{"compound": "La2AgAl4Si3", "space_group": "P-4m2", "method": "DFT (r2SCAN)", "CIELAB lightness": 81, "CIELAB a*": 1, "color parameter b*": 3, "C* (CIELAB color)": 3}
{"compound": "Rb₃IO₅", "space_group": "Cmcm", "method": "DFT (r2SCAN)", "energy above the convex hull [meV per atom]": 0.0, "energy of cohesion [eV per atom]": 3.20, "mass density [g/cm^3]": 4.40, "formation energy per atom including spin-orbit coupling [eV per atom]": -1.228}
{"compound": "C₅H₆AgN₃O₃", "space_group": "P1", "method": "r2SCAN+rVV10 shifted to the HSE06 gap", "optical absorption edge at 1 μm⁻¹ (direct transitions only) [eV]": 3.80, "theoretical optical absorption onset relative to Eg [eV]": 0.16, "optical absorption edge at 10 μm⁻¹ (direct transitions only) [eV]": 4.20, "coefficient of direct absorption for 589 nm light [per μm]": 0.00, "ideal PCE at 0.5 μm absorber thickness (direct transitions only) [%]": 0.4}
{"compound": "Sr₄IrZn", "space_group": "C2/c", "method": "DFT (r2SCAN)", "worst-axis ρ0λ [×10⁻¹⁶ Ω m²]": 52.6}
{"compound": "AgGa₂Al", "space_group": "R3m", "method": "DFT (r2SCAN)", "remark": "elastically unstable", "mass density [g/cm^3]": 6.73}
{"compound": "Y₅AuAl₄", "space_group": "P4/mmm", "method": "DFT (r2SCAN)", "minimum yttrium–gold bond distance d_min [Å]": 3.10, "minimum yttrium–aluminum bond distance d_min [Å]": 3.11}
{"compound": "Sr₂Cu₇Al₁₂", "space_group": "P-3", "method": "DFT (r2SCAN)", "CIELAB lightness": 85, "CIELAB a*": 0.00, "color parameter b*": 1, "C* (CIELAB color)": 1}
{"compound": "HfZnGe", "space_group": "P4/nmm", "method": "DFT (r2SCAN)", "Vzz at the Hf nucleus [×10²¹ V/m²]": 1.96, "Hf quadrupolar asymmetry parameter ηQ": 0.00, "absolute value of the nuclear quadrupole coupling constant of hafnium [MHz]": 159, "highest-frequency Hf NQR line [MHz]": 34.1, "Vzz at the Zn nucleus [×10²¹ V/m²]": -1.67, "Zn quadrupolar asymmetry parameter ηQ": 0.00}
{"compound": "CuMgMn₃O₈", "space_group": "C2/m", "method": "r2SCAN+U", "opposite-spin valence band edge below the VBM [eV]": 0.38, "CBM offset between the two spin channels [eV]": 1.71}
{"compound": "Na₄Ge₂Te₅", "space_group": "P-1", "method": "r2SCAN+rVV10", "mean Bader atomic volume of sodium [Å3]": 10.5, "mean Bader atomic volume of germanium [Å3]": 20.2, "mean Bader atomic volume of tellurium [Å3]": 50.6}
{"compound": "TlCo₂O₄", "space_group": "P2/m", "method": "r2SCAN+U", "total magnetic moment per atom [μB/atom]": 0.0}
{"compound": "Eu₃GdAl₈", "space_group": "R3m", "method": "DFT (r2SCAN)", "Eu 5d orbital occupancy per atom": 1.9, "EF-referenced center of mass of the occupied Eu 5d partial DOS [eV]": -2.28, "Eu 4f orbital occupancy per atom": 6.8, "EF-referenced center of mass of the occupied Eu 4f partial DOS [eV]": -0.40, "Gd 5d orbital occupancy per atom": 2.2, "EF-referenced center of mass of the occupied Gd 5d partial DOS [eV]": -1.87}
{"compound": "Sc₃NiRu₂In₃", "space_group": "P-62m", "method": "DFT (r2SCAN)", "DOS at the Fermi level [per eV per atom]": 0.83}
{"compound": "FeNi₁₂Sn₃", "space_group": "P4/mmm", "method": "DFT (r2SCAN)", "mean Bader atomic volume of iron [Å3]": 10.2, "mean Bader atomic volume of nickel [Å3]": 11.6, "mean Bader atomic volume of tin [Å3]": 14.7}
{"compound": "Cu₈Al₂Ge", "space_group": "C2/m", "method": "DFT (r2SCAN)", "imaginary part of the interband dielectric function at 3 eV": 11, "imaginary part of the interband dielectric function at 5 eV": 7.3}
{"compound": "Mg₂ZnGa₃", "space_group": "Fmmm", "method": "DFT (r2SCAN)", "worst-axis ρ0λ [×10⁻¹⁶ Ω m²]": 13.6}
{"compound": "Mn₃VO₈", "space_group": "Cmc2₁", "method": "r2SCAN+U", "energy separation to the next valence band of the same spin [eV]": 0.00}
{"compound": "Li₄PbFeO₆", "space_group": "C2", "method": "r2SCAN+U", "hole effective mass along a direction 10° from [101] [m0]": 2.8, "hole eff. mass (b direction) [m0]": 3.2, "hole effective mass along a direction 9° from [10−1] [m0]": 14}
{"compound": "PbHS", "space_group": "P2₁/c", "method": "r2SCAN+rVV10 shifted to the HSE06 gap", "theoretical optical absorption onset relative to Eg [eV]": 0.03, "optical absorption edge at 10 μm⁻¹ (direct transitions only) [eV]": 2.81, "coefficient of direct absorption for 589 nm light [per μm]": 0.00, "ideal PCE at 0.5 μm absorber thickness (direct transitions only) [%]": 13.8}
{"compound": "MgNiF₆", "space_group": "R-3", "method": "r2SCAN+U", "modulus of rigidity (G) [GPa]": 39.8, "Young's modulus of elasticity [GPa]": 92.5, "Poisson's ratio (μ)": 0.16, "mass density [g/cm^3]": 3.73, "B [GPa]": 41.5, "universal anisotropy index (5G_V/GR + KV/KR − 6)": 2.3}
{"compound": "MnFeTi₂O₆", "space_group": "P1", "method": "r2SCAN+U", "11 component of the elastic stiffness tensor in Voigt notation [GPa]": 327, "12 component of the elastic stiffness tensor in Voigt notation [GPa]": 162, "13 component of the elastic stiffness tensor in Voigt notation [GPa]": 115, "22 component of the elastic stiffness tensor in Voigt notation [GPa]": 301, "23 component of the elastic stiffness tensor in Voigt notation [GPa]": 110, "33 component of the elastic stiffness tensor in Voigt notation [GPa]": 248}
{"compound": "Mg₃₀MnVO₃₂", "space_group": "P4/mmm", "method": "r2SCAN+U", "Bader partial charge averaged over Mg sites [e]": 1.74, "Bader partial charge averaged over Mn sites [e]": 1.46, "Bader partial charge averaged over V sites [e]": 1.44, "Bader partial charge averaged over O sites [e]": -1.73}
{"compound": "L12 ScIr₃", "method": "DFT (r2SCAN)", "DOS at the Fermi level [per eV per atom]": 1.07}
{"compound": "CrRh2", "space_group": "I4/mmm", "method": "DFT (r2SCAN)", "Cr 3d orbital occupancy per atom": 4.9, "EF-referenced center of mass of the occupied Cr 3d partial DOS [eV]": -2.06, "Rh 4d orbital occupancy per atom": 8.2, "EF-referenced center of mass of the occupied Rh 4d partial DOS [eV]": -2.85}